First-principles data

AM05 predicts that SnGeTi2O8 (space group Pmmm) has a hole mass (harmonic mean over directions) of 1.669 m_e.
r²SCAN predicts that the (11-20) surface of Pb2TeS (space group R-3m) (10.9 Å film) has a surface energy of 0.44 J/m2.
LAK gives a (110) slab of NaCl-type LiH (18.3 Å film) a computed band gap of 3.81 eV.
LDA predicts that the point defect Al_Si in La2Si3O9 (space group P63/m) (1 in 6) has a lattice constant a of 6.655 Å, a lattice constant c of 10.07 Å, a mean distance from the doped site to its 4 nearest neighbours of 1.752 Å and a change in volume per atom of -0.405 %.
PBEsol gives CaMg3H8 (space group Immm) a shear modulus (Hill average) of 20.83 GPa, a Young's modulus (Hill average) of 54.39 GPa, an energy of mixing from MgH2 and CaH2 in the P42/mnm structure of 12.66 meV/atom, a Poisson's ratio (Hill average) of 0.305, a longitudinal speed of sound in a polycrystal of 7.060 km/s and a transverse speed of sound in a polycrystal of 3.737 km/s.
PBE predicts that InBNP (space group R3m) has a lowest optical phonon at the zone centre (negative if imaginary) of 141.5 cm⁻¹.
PBE predicts that a (100) slab of TaNbN (space group P4/nmm) (4.7 Å film) (remark: doubtful: it includes the strain energy of another functional's geometry) has a surface energy of 2.45 J/m2.
PBE+D3(BJ) gives a 2D sheet of ZrSnS4 (space group P2/m) (2 layers) a cleavage energy of 0.37 J/m2.